Simulation summary

the reaction CH3CH2I* → CH2CH2I* + H* on Mo(110) precovered with 1.7 C6H6 per nm², 1.75 nm² cell | harmonic transition-state theory on rev-vdW-DF2 (remark: this method missed its lab check on clean surfaces' barriers; the saddle is mainly another motion than the bond's breaking; may be too fast, as any rise to the separated fragments isn't counted; a reactant or product has no intact minimum; further bonds break past the saddle) | log10 of the forward rate constant in s⁻¹ (200 °C): 13.0 | log10 of the forward rate constant in s⁻¹ (300 °C): 13.0 | log10 of the forward rate constant in s⁻¹ (400 °C): 12.9
the reaction NH3* + F* → NH2* + HF* on Rh(111) precovered with 11.9 F per nm², 1.01 nm² cell | harmonic transition-state theory on r²SCAN+rVV10//rev-vdW-DF2 (remark: the same calculation in rev-vdW-DF2 missed its lab check on clean surfaces' barriers; the barrier may be too high, as the path starts above the reactants' lowest state; the saddle has no imaginary mode on a rigid slab; the slab's lower magnetic state isn't used) | log10 of the forward rate constant in s⁻¹ (200 °C, per site at unit coverages): -1.9 | log10 of the forward rate constant in s⁻¹ (300 °C, per site at unit coverages): 0.7 | log10 of the forward rate constant in s⁻¹ (400 °C, per site at unit coverages): 2.7
Ru(acac)2(CO)₂* → Ru(acac)(CO)₂* + acac* step on Ru(0001) with 5.0 H per 100 Å² preadsorbed, 1.59 nm² cell, acac: acetylacetonate | harmonic transition-state theory on rev-vdW-DF2 (remark: this method missed its lab check on clean surfaces' barriers; the search may have missed a lower arrangement of the layer; DFT didn't follow the whole path; may be too fast, as any rise to the separated fragments isn't counted) | log10 of the forward rate constant in s⁻¹ (200 °C): 6.2 | log10 of the forward rate constant in s⁻¹ (300 °C): 7.4 | log10 of the forward rate constant in s⁻¹ (400 °C): 8.3 | log10 of the reaction probability per collision from the gas (300 °C, if the layer doesn't block it): 0.0
the reaction Co(CO)4* → Co(CO)3* + CO* on Co/Si-terminated CoSi(100) precovered with 13.7 Si per nm², 1.17 nm² cell | harmonic transition-state theory on RPBE//rev-vdW-DF2 (remark: the surface itself rearranges; the saddle has no imaginary mode on a rigid slab; may be too fast, as any rise to the separated fragments isn't counted) | log10 of the forward rate constant in s⁻¹ (200 °C): 10.4 | log10 of the forward rate constant in s⁻¹ (300 °C): 10.8 | log10 of the forward rate constant in s⁻¹ (400 °C): 11.1
reaction SiI₃OCH(CH₃)₂* → CH₃CH(CH₃)O* + SiI₃* on Si/Ti-terminated C54-TiSi₂(131) (axes a < b < c) | harmonic transition-state theory on rev-vdW-DF2 (remark: this method missed its lab check on barriers; an adsorbate has partly split; it probably has a faster way to split) | log10 of the forward rate constant in s⁻¹ (200 °C): 8.4 | log10 of the forward rate constant in s⁻¹ (300 °C): 9.2 | log10 of the forward rate constant in s⁻¹ (400 °C): 9.8
H atom transfer from adsorbed CH₂OH to the Al-terminated Ni₂Al₃(10-11) surface, leaving HCHO* | harmonic transition-state theory on optB88-vdW//rev-vdW-DF2 (remark: the same calculation in rev-vdW-DF2 missed its lab check on barriers) | log10 of the forward rate constant in s⁻¹ (200 °C): 8.8 | log10 of the forward rate constant in s⁻¹ (300 °C): 9.5 | log10 of the forward rate constant in s⁻¹ (400 °C): 10.0 | log10 of the backward rate constant in s⁻¹ (300 °C, per site at unit coverages): 0.1
formation of OOH* and H* from H₂O₂* on the Ir(111) slab with Cp preadsorbed at a surface density of 1.9 nm⁻², 1.61 nm² cell | harmonic transition-state theory on RPBE//rev-vdW-DF2 (remark: the layer has a lower arrangement that the search missed; the reactant is unbound in this method, so this means little) | log10 of the forward rate constant in s⁻¹ (200 °C): 10.1 | log10 of the forward rate constant in s⁻¹ (300 °C): 10.5 | log10 of the forward rate constant in s⁻¹ (400 °C): 10.8
the reaction CHCCHCH2CHC* → CCHCH2CHC* + CH* on Pt(111) | harmonic transition-state theory on r²SCAN+rVV10//rev-vdW-DF2 (remark: the same calculation in rev-vdW-DF2 missed its lab check on barriers; the saddle has no imaginary mode on a rigid slab) | log10 of the forward rate constant in s⁻¹ (200 °C): 4.6 | log10 of the forward rate constant in s⁻¹ (300 °C): 6.1 | log10 of the forward rate constant in s⁻¹ (400 °C): 7.1 | log10 of the backward rate constant in s⁻¹ (300 °C, per site at unit coverages): -3.0
the reaction ZrCl4* + H* → ZrCl3* + HCl* on Al-terminated D023-ZrAl3(110) | harmonic transition-state theory on rev-vdW-DF2 (remark: this method missed its lab check on barriers) | log10 of the forward rate constant in s⁻¹ (200 °C, per site at unit coverages): -11.4 | log10 of the forward rate constant in s⁻¹ (300 °C, per site at unit coverages): -6.8 | log10 of the forward rate constant in s⁻¹ (400 °C, per site at unit coverages): -3.6 | log10 of the backward rate constant in s⁻¹ (300 °C, per site at unit coverages): 11.3
the reaction Al(CH3)(Cp)* → Al(Cp)* + CH3* on Al/Ru-terminated RuAl(110) | harmonic transition-state theory on rev-vdW-DF2 (remark: this method missed its lab check on barriers; an adsorbate's ring lies on the surface, and has nearly left its metal) | log10 of the forward rate constant in s⁻¹ (200 °C): 6.5 | log10 of the forward rate constant in s⁻¹ (300 °C): 7.4 | log10 of the forward rate constant in s⁻¹ (400 °C): 8.1 | log10 of the backward rate constant in s⁻¹ (300 °C, per site at unit coverages): 10.8
elementary step SiF* → F* + Si* over the Si-terminated (210) surface of HfSi (cell axes b < c < a) | harmonic transition-state theory on rev-vdW-DF2 (remark: this method missed its lab check on barriers) | log10 of the forward rate constant in s⁻¹ (200 °C): 11.0 | log10 of the forward rate constant in s⁻¹ (300 °C): 11.4 | log10 of the forward rate constant in s⁻¹ (400 °C): 11.6 | log10 of the backward rate constant in s⁻¹ (300 °C, per site at unit coverages): 5.5
MoO(HCl)(NH₂)Cl₃_ads → MoO(NH₂)Cl₃_ads + HCl_ads on Mo₂N(001) (β phase, Mo/N surface termination) | harmonic transition-state theory on rev-vdW-DF2 (remark: this method missed its lab check on barriers; only an estimate, as no saddle converged) | log10 of the forward rate constant in s⁻¹ (200 °C): 10.4 | log10 of the forward rate constant in s⁻¹ (300 °C): 10.7 | log10 of the forward rate constant in s⁻¹ (400 °C): 11.0 | log10 of the backward rate constant in s⁻¹ (300 °C, per site at unit coverages): -8.3
the reaction Al(EtCp)Cl2* → Al(EtCp)Cl* + Cl* on Al-terminated NiAl(100) | harmonic transition-state theory on RPBE//rev-vdW-DF2 (remark: an adsorbate's ring lies on the surface, and has nearly left its metal) | log10 of the forward rate constant in s⁻¹ (200 °C): 8.2 | log10 of the forward rate constant in s⁻¹ (300 °C): 8.9 | log10 of the forward rate constant in s⁻¹ (400 °C): 9.3 | log10 of the backward rate constant in s⁻¹ (300 °C, per site at unit coverages): 10.3
the reaction SiF2I2* → SiF2I* + I* on Si-terminated hexagonal MoSi2(10-11) | harmonic transition-state theory on r²SCAN+rVV10//rev-vdW-DF2 (remark: the same calculation in rev-vdW-DF2 missed its lab check on barriers) | log10 of the forward rate constant in s⁻¹ (200 °C): 8.1 | log10 of the forward rate constant in s⁻¹ (300 °C): 8.9 | log10 of the forward rate constant in s⁻¹ (400 °C): 9.4 | log10 of the reaction probability per collision from the gas (300 °C): -3.7
reaction HfH(cyclo[CCHCHCHCH])(NH)* → HfH(NH)* + cyclo[CCHCHCHCH]* on Hf/N-terminated HfN(100) | harmonic transition-state theory on rev-vdW-DF2 (remark: this method missed its lab check on barriers; a much lower path may exist) | log10 of the forward rate constant in s⁻¹ (200 °C): -10.1 | log10 of the forward rate constant in s⁻¹ (300 °C): -6.0 | log10 of the forward rate constant in s⁻¹ (400 °C): -3.2 | log10 of the backward rate constant in s⁻¹ (300 °C, per site at unit coverages): 6.9
the reaction Al(hfac)(CH3)* → Al(CH3)* + hfac* on Al/Cu-terminated θ-CuAl2(101), hfac: hexafluoroacetylacetonate | harmonic transition-state theory on optB88-vdW//rev-vdW-DF2 (remark: the same calculation in rev-vdW-DF2 missed its lab check on barriers; the saddle has no imaginary mode on a rigid slab) | log10 of the forward rate constant in s⁻¹ (200 °C): -1.1 | log10 of the forward rate constant in s⁻¹ (300 °C): 1.5 | log10 of the forward rate constant in s⁻¹ (400 °C): 3.3
the reaction Ni(CH2CHCH2)2* → Ni(CH2CHCH2)(CH2CHCH)* + H* on Ni/Si-terminated NiSi(010) (axes b < a < c) | harmonic transition-state theory on r²SCAN+rVV10//rev-vdW-DF2 (remark: the same calculation in rev-vdW-DF2 missed its lab check on barriers) | log10 of the forward rate constant in s⁻¹ (200 °C): 2.7 | log10 of the forward rate constant in s⁻¹ (300 °C): 4.6 | log10 of the forward rate constant in s⁻¹ (400 °C): 6.0 | log10 of the backward rate constant in s⁻¹ (300 °C, per site at unit coverages): 2.9 | log10 of the reaction probability per collision from the gas (300 °C): 0.0